Simulation summary

At the DFT-r2SCAN level, Pb3Zr2TiO9 in Cm shows an ε_s of 57.
At the DFT-r2SCAN level, CaAgBiS₃ in P2₁/m, monoclinic shows an ε_s of 52.
According to DFT-r2SCAN, MgSb2O4 in P42/mbc has an ε_s of 9.
At the DFT-r2SCAN level, orthorhombic BaCu₂Se₂ shows an ε_s of 17.